| formula | symmetry | system | functional | workfunction [eV] |
|---|---|---|---|---|
| TaAs (tantalum arsenide) | P6_3/mmc | (10-10) surface, 17.3 Å film | LDA | 4.68 |
| Zr2MoCu | - | film, in (110) orientation,, about 7 Å thick, with Au for the outermost Cu | LDA | 4.14 |